Formula  Space group  Case  Method  Result
BiSbSSeTe  Pm  -  PET-OMat-S+D3(BJ) (machine-learned potential)  bulk modulus 33 GPa
ordered InP0.25As0.75  R-3m  neutral vacant In site (Va_In) (next to 6 As), 32-atom simulation cell  DFT-r2SCAN  density of states within about 0.4 eV of the Fermi level 0.505 states/eV per atom
Ni9Fe2Cr  P4/mmm  -  DFT-r2SCAN  density of states within about 0.4 eV of the Fermi level 0.736 states/eV per atom; spin polarisation near the Fermi level -4.45 %; largest spin moment on one atom 3.213 μB
MgZrAg  P4/nmm  (110) surface, 11.6 Å film  r2SCAN+SOC  density of states within about 0.2 eV of the Fermi level 0.714 states/eV per atom
ScLa3Mg4  P4/mmm  Li substituting for Mg (Li_Mg) (9-fold site), dopant: Li, 6.25%  DFT-PBEsol  density of states within about 0.4 eV of the Fermi level 1.061 states/eV per atom
Au2Ag  I4/mmm  (001) surface, 18.4 Å film  optB86b-vdW  density of states within about 0.2 eV of the Fermi level 0.290 states/eV per atom
Ca2Zn3Ga4Al  P-4m2  neutral Zn vacancy (8-fold site), 30-atom cell, from the pure elements  DFT-r2SCAN  formation energy 1.43 eV
PtBaTe  P63/mmc  (11-20) face, 4.6 Å slab  DFT-PBEsol  work function 2.85 eV